Computed values

bare, unpassivated ($\bar{1}$11) surface of the monoclinic polymorph of ZrO$_2$, surface Zr atom (bonded to 6 O, and to O of the adsorbate; 1.3 Å below the adsorbate-free surface's top heavy atom) beside intact adsorbed H2O2, coverage 0.75 per nm² / HSE06 ΔSCF on r2SCAN+rVV10 geometries (remark: its lab check passed, but had no case like this; its calibration, in a metal, may not carry over; at best metastable, as a reacted form is lower; less sure for a transition metal in a compound) / Zr 3d5/2 core-level binding energy (CLBE, from the surface's pre-adsorption vacuum level, aligned to one measured peak) 186.80 eV
bare (010) surface of NiSi (space group Pnma, b < a and b < c), Zr atom (bonded to 4 N, and to Ni and Si of the surface) of intact adsorbed Zr(NMe2)4, coverage 0.44 per nm² / RPBE ΔSCF on r2SCAN+rVV10 geometries (remark: its lab check passed, but had no case like this; the thin slab distorts; the surface is metastable, as it has a lower form; partly dissociated, with a bond stretched by over 18%; its calibration, in a metal, may not carry over; less sure for a transition metal in a compound) / Zr 3d5/2 binding energy (referenced to the Fermi level, calibrated to one measured line) 180.39 eV
α-cristobalite SiO2(101) with 2.4 OSiMe3 and 2.4 OH per nm², Zr atom (in a molecule with no bond to the surface; bonded to 4 N) of intact adsorbed Zr(NEtMe)4, coverage 0.61 per nm² / r2SCAN ΔSCF on r2SCAN+rVV10 geometries (remark: its lab check passed, but had no case like this; one of several forms of this termination; its calibration, in a metal, may not carry over; less sure for a transition metal in a compound) / Zr 3d5/2 core-level binding energy (CLBE, from the surface's pre-adsorption vacuum level, aligned to one measured peak) 184.55 eV
hydroxylated monoclinic HfO$_2$($\bar{1}$11) surface (2.3 terminal OH/nm², 2.3 bridging OH/nm²), Zr atom (in C9H17N2Zr; bonded to 2 N and 5 C, and to 2 O of the surface) of the adsorbed product of the step O-H* + ZrCp(NMe2)3 → O-Zr(C5H5)(NMe2)2* + HNMe2, coverage 0.76 per nm² / HSE06 ΔSCF on r2SCAN+rVV10 geometries (remark: its lab check passed, but had no case like this; its calibration, in a metal, may not carry over; the product may have lower forms; less sure for a transition metal in a compound) / Zr 3d5/2 core-level binding energy (CLBE, from the surface's pre-adsorption vacuum level, aligned to one measured peak) 186.07 eV